Simulation summary

r2SCAN run on Al3CaNi2 (No. 63) finished: bare Drude plasma energy = 3.93 eV, smallest principal Drude plasma energy ħω_p = 3.58 eV, lowest-energy plasmon = 14.62 eV, solar absorptance of an opaque sample = 45 %, T_vis of a 10 nm film = 33 %, energy width ΔE of the hyperbolic window = 0.00 eV